Calculated properties

| crystal | space group | system | functional | remark | result |
|---|---|---|---|---|---|
| trigonal CaMg2As2O8 | #147 | - | r²SCAN+rVV10 | - | formation energy -2.32 eV/atom |
| FeIr2Rh | I-4m2 | - | mBEEF | - | volume 13.2 Å³/atom |
| rhombohedral TiS2 | #160 | cell parameters taken from TiSe2 | r²SCAN+D3(BJ) | without LO-TO splitting | highest zone-center phonon frequency 365 cm-1 |
| NaFe2BiO6 | R3 | - | HSE12s | - | calculated band gap 0.23 eV |
| hexagonal BaCdPH | #186 | - | PBEsol | - | elastic constant C33 77.54 GPa; elastic constant C44 37.01 GPa; Poisson's ratio (Hill average) 0.225; longitudinal speed of sound in a polycrystal 4.249 km/s; transverse speed of sound in a polycrystal 2.532 km/s; elastic Debye temperature 296.8 K |
| A15 V3Ga | - | ε_biax = +3% in the (001) plane | r2SCAN | - | lowest optical phonon at the zone centre (negative if imaginary) 38.48 cm⁻¹ |
| LaNiSi2 | R-3m | on the lattice of SrNiSi2 | r2SCAN | - | density of states within about 0.2 eV of the Fermi level 0.382 states/eV per atom; mean Fermi velocity 5.692 10⁵ m/s; Drude plasma energy (mean over directions) 4.386 eV; Drude plasma energy (in the basal plane) 4.647 eV; Drude plasma energy (along c) 3.809 eV; resistivity times mean free path, ρλ (mean over directions) 15.64 10⁻¹⁶ Ω m² |
| monoclinic HfZrTiS2Se4 | #8 | - | PET-OMAD-S (machine-learned potential) | doubtful: it includes the strain energy of another functional's geometry | energy of mixing from Hf2TiS2Se4 and Zr2TiS2Se4 in the C2/m structure -0.029 meV/atom |
| tetragonal NiGe | #141 | - | HSE06 | - | density of states within about 0.2 eV of the Fermi level 0.473 states/eV per atom; mean Fermi velocity 5.819 10⁵ m/s |
| orthorhombic PdNi2AgIn2 | #65 | - | HSE03 | - | density of states within about 0.2 eV of the Fermi level 0.352 states/eV per atom |
| triclinic Ga3Sb2As | #2 | - | HSE06 | - | formation energy -0.20 eV/atom |
| rhombohedral Mo3Co3Al2 | #155 | pressure: 4 GPa | LDA | - | density of states within about 0.2 eV of the Fermi level 0.872 states/eV per atom |